Calculated properties

hybrid DFT (HSE06) gives the (1 1 0) surface plane of CoMo4Ta5 in #123 (t_film = 6.8 Å) (remark: doubtful: it includes the strain energy of another functional's geometry) a surface energy γ of 2.7 J/m².

DFT (r2SCAN) predicts that the (0 1 0) surface plane of Mg5O6V in #12 (t_film = 4.5 Å) has a surface energy γ of 2.3 J/m².